Simulation summary

* Mg3Ag4Ga2 [C2/m]: r²SCAN states at the Fermi level 0.27 per eV per atom
* VPd5 [Cmmm]: r²SCAN states at the Fermi level 1.03 per eV per atom
* Mn6Ru6Ga3Ge [R-3m]: r²SCAN states at the Fermi level 0.50 per eV per atom
* Zr9TiIn2 [P4/mmm]: r²SCAN states at the Fermi level 0.89 per eV per atom
* Y12Fe6Sn [Im-3]: r²SCAN states at the Fermi level 0.89 per eV per atom
* CeZnGeO [P4/nmm]: r²SCAN states at the Fermi level 0.32 per eV per atom
* MnNiRhSn [F-43m]: r²SCAN states at the Fermi level 0.83 per eV per atom
* La2NiZnC [P4/mmm]: r²SCAN states at the Fermi level 0.75 per eV per atom